First-principles data

[LC-ωPBE-D3(BJ)/SMD//B3LYP-D4] Ga–As bond cleavage in Ga(OH)₂(H₂O)-AsH₂ (a cluster model of GaAs) by OH⁻ in aqueous solution, no further explicit waters, etchant at 1 mol/L, hydrolysis (remark: this method missed its lab check; the metal has fewer neighbors than in many solids, so may react far more easily than its film; the metal may hold too few waters; with so few waters the separated reactants lie too high, so the etchant seems too reactive; ωB97M-V's barriers on metals are below measured ones): activation free energy at 25 °C (largest rise from the reactants or any earlier minimum) = 93.6 kJ/mol, per-bond log10 TST rate (rate in s⁻¹) for 1 M etchant at T = 25 °C = -3.6
[PBE0-D3(BJ)//ωB97X-D3(BJ)] gas-phase EI fragmentation SiCl₂(SH) + e⁻ → [SiCl(SH)]⁺ + Cl + 2e⁻ (remark: not checked against measurements): thermochemical threshold at 0 K = 11.90 eV
[PBE0-D3(BJ)//ωB97X-D3(BJ)] gas-phase dissociative ionization e⁻ + CH2NHMe → CH2=NH⁺ + CH3 + 2 e⁻, parent molecule: methylaminomethyl radical (remark: not checked against measurements): thermochemical threshold at 0 K = 10.75 eV
[r²SCAN+rVV10] a single Ti adatom on W(110): adatom–W bond length (shortest) at the lowest-barrier diffusion transition state = 2.52 Å, adatom height at the transition state of the easiest hop, relative to the clean surface's outermost atom = 2.05 Å, Bader charge in the transition state (TS) of the easiest hop = 0.83 e, magnitude of the Hirshfeld atomic spin population N↑ − N↓ of the adatom at the easiest hop's saddle point = 1.30 μ_B
[r²SCAN+rVV10] wurtzite AlN with In on 4.17% of the cation sites and La on 4.17% of the cation sites, stress-free, one quasi-random Al44In2La2N48 cell (remark: this method missed its lab check): ordinary component of the high-frequency dielectric tensor, E ⊥ c = 4.54, high-frequency dielectric constant parallel to the c axis = 4.69
[DFT (PBEsol)] O-deficient, Co-doped monoclinic HfO₂ (P21/c), 3.12% of cation sites holding Co and 1.56% of O sites empty for charge neutrality, fully relaxed, single Hf₃₁CoO₆₃ SQS (remark: not checked against measurements): average high-frequency dielectric constant ε∞ = 4.97
[DFT (r2SCAN)] B_i at the Σ3 (112)[11̄0] STGB in CsCl-type RhAl, most stable interstitial site, solute coverage of 1 atom per 0.87 nm² (remark: not checked against measurements): segregation energy relative to an interstitial site in bulk RhAl (negative = favourable) = -2.35 eV
[DFT (r2SCAN)] amorphous oxide of In and Ga in the atomic ratio 1:5, O atom (bonded to 4 Ga; 3.88 Å from the defect) at an O vacancy holding one H (charge +1; as H on metal; the missing O was bonded to 3 Ga; nearest metals Ga at 1.9 Å, Ga at 2.1 Å, Ga at 2.3 Å, In at 3.0 Å and Ga at 3.4 Å) (remark: such values missed their lab check; a learned potential made the glass; the sign means little, as η is near 1): nuclear quadrupole coupling constant C_Q of ¹⁷O = 2.26 MHz, quadrupole asymmetry parameter η = 0.95
[r²SCAN+rVV10] β-Si₃N₄(0001), surface coverage 6.0 NH₂ nm⁻² and 6.0 NH nm⁻², reaction N-SiH3* + H → N-SiH2* + H2 (hydrogen abstraction by a radical; following N-H* + SiH3(NiPr2) → N-SiH3* + HNiPr2; the grafted Si is bonded to one NH of the surface), 1.50 nm² slab cell (remark: not checked against measurements): net reaction energy including product desorption, from separated reactants to separated products = -0.75 eV, product-complex energy relative to the separated reactants (products adsorbed, not yet desorbed) = -0.80 eV, desorption energy E_des (gaseous product) = 0.05 eV
[LAK on r²SCAN geometries] amorphous In-Ga oxide (In:Ga = 1:1), O atom (bonded to 2 In and 1 Ga; 3.39 Å from the defect) at an O vacancy holding two H (charge +2; as one H on metal and a hydroxyl; the missing O was bonded to 2 In and 1 Ga; nearest metals Ga at 1.9 Å, In at 2.3 Å, In at 2.3 Å, Ga at 3.6 Å and In at 3.7 Å) (remark: such values missed their lab check; a learned potential made the glass): nuclear quadrupole coupling constant C_Q of ¹⁷O = 5.06 MHz
[r²SCAN+rVV10//rev-vdW-DF2] HF adsorbed on Al/Ir-terminated IrAl(110) (remark: the same calculation in rev-vdW-DF2 missed its lab check on binding energies): adsorption free energy in the harmonic approximation at 200 °C and 10 Pa = 0.68 eV, adsorption free energy in the harmonic approximation at 300 °C and 10 Pa = 0.88 eV, adsorption free energy in the harmonic approximation at 400 °C and 10 Pa = 1.08 eV
[dielectric-dependent r²SCAN hybrid on r²SCAN geometries] Ge [No. 227], O interstitial at the 30° Shockley partial dislocation, Burgers vector 1/6⟨112⟩, line along ⟨110⟩, glide plane (111), core structure: glide set, with its core atoms paired along the line, one defect per 16.1 Å of line (remark: the same calculation in r2SCAN missed its lab check in Si; an electronic state is unsure): defect–dislocation interaction energy at defect charge q = 0, with attraction counted as positive = 0.83 eV
[DFT (PBEsol)] Si [No. 227], relaxed [100] tensile loading at a fixed hydrostatic pressure of −2 GPa, stress and strain measured from equilibrium at that pressure: σ_true at 30% tensile strain = 23.0 GPa
[harmonic transition-state theory on RPBE//rev-vdW-DF2] reaction Ti(CH3)2Cp2* → Ti(cyclo[CCHCHCHCH])(CH3)2(Cp)* + H* on Al-terminated Al3Ti(110) (remark: it probably has a faster way to split): log10 of the reverse reaction rate per site in s⁻¹ at unit coverages and 300 °C = 4.0, log10 of the reactive sticking probability at 300 °C = -19.8
[HSE06-D3//r²SCAN+rVV10] SiCl4 adsorbed on hydroxylated rutile SnO2(110), with 4.7 terminal OH and 4.7 bridging OH per nm², coverage 0.78 per nm², intact (remark: not checked against measurements; depends on the slab's thickness): adsorption energy (negative if bound) = -0.56 eV
[DFT (r2SCAN)] amorphous In-Ga-Zn oxide (In:Ga:Zn = 3:2:1), O atom (bonded to 2 In and 1 Ga at 1.84 to 2.28 Å), defect-free, quenched sample 1 (remark: such values missed their lab check; a learned potential made the glass): nuclear quadrupole coupling constant C_Q of ¹⁷O = 5.20 MHz, quadrupole asymmetry parameter η = 0.63
[r²SCAN on r²SCAN+rVV10 geometries] low-cristobalite SiO₂ (101) facet terminated by single silanols at 4.9/nm², C atom (in C12H34N4Zr; bonded to 2 H, N and C; one of 4 alike) of reacted Zr(NEtMe)4 (turned into C12H34N4Zr (with H2 from the slab, on O)), θ = 0.61 nm⁻² (remark: other products may be lower): ground-state q_Bader(C) = 0.39 e, QTAIM charge of C in the presence of the core hole, including the hole's charge = -0.72 e, gain in QTAIM electron population of the adsorbate due to the core hole (exaggerates the charge transfer) = 0.08, range of initial-state C 1s core-level shifts among like atoms (max − min) = 0.53 eV
[hybrid DFT (HSE06)] baddeleyite (ZrO₂), fluorine interstitial, atoms exchanged with reservoirs of the pure elements (remark: a lower state may be missing; the guest may have taken a host atom's site; not checked against measurements): energy of formation for net charge +3 with the electron chemical potential at the VBM = -4.01 eV, energy of formation for net charge +1 with the electron chemical potential at the VBM = -2.34 eV
[DD-RSH-CAM] Dy2O3 [Ia-3], N on O's site (remark: this method missed its lab check on levels): full width at half maximum of the emission band at 300 K for hole capture at charge -1 = 0.63 eV
[r²SCAN ΔSCF on r²SCAN+rVV10 geometries] bare a-InGaZnO₄ surface, surface O atom (bonded to Ga and In, and to Al of the adsorbate; 0.2 Å below the adsorbate-free surface's top heavy atom) beside reacted AlMe3 (split into C2H6Al (on O and Zn) and CH3 (on In)), θ = 0.86 nm⁻² (remark: its lab check passed, but had no case like this; one small patch, and a learned potential made the glass; other products may be lower): binding energy Eb of the oxygen 1s level with respect to the vacuum level of the surface without adsorbates (calibrated to one measured line) = 536.74 eV, ΔEB(O 1s) relative to the substrate line = 0.70 eV, initial-state O 1s chemical shift referenced to the substrate signal = 0.23 eV, final-state term of ΔEB(O 1s) relative to the substrate peak = 0.47 eV
[PBE0-D3(BJ)/SMD//B3LYP-D4] the aqueous cleavage of the Si-O bond of Si(OSiH3)2(CH3)-OSiH3 (a cluster model of a low-k organosilicate) by water (helped by H2SO4), 3 further explicit waters, etchant at 1 mol/L, its parts already together, associative path (remark: this method missed its lab check; the change with temperature is unreliable): log10 of the Eyring rate constant per bond (s⁻¹) at 80 °C and 1 M preassociated etchant = -2.1, log10 of the Eyring rate constant per bond (s⁻¹) at 160 °C and 1 M preassociated etchant = -1.1
[BEEF-vdW on rescaled rev-vdW-DF2 geometries] Pt-doped Mo(111) (one substitutional dopant, site 0.7 Å below the surface) (remark: the same calculation in rev-vdW-DF2 missed its lab check on pure metals): ΔE_sub (Pt from Pt(s), Mo to Mo(s)) = -0.53 eV, segregation energy relative to the equivalent site 5.2 Å below the surface (negative if this site is favored) = -1.09 eV
[ωB97M-V//ωB97X-D3(BJ)] gaseous NbCl4: 2S+1 (ground state) = 2
[r²SCAN + spin-orbit coupling] rock-salt BiY, after r2SCAN structural relaxation (remark: without dispersion, so weakly bound layers or chains may lie too far apart): Sharvin conductance per unit area through the (001) plane = 0.121 ×10¹⁵ S/m², Sharvin conductance per unit area through the (110) plane = 0.124 ×10¹⁵ S/m², Sharvin conductance per unit area through the (111) plane = 0.127 ×10¹⁵ S/m²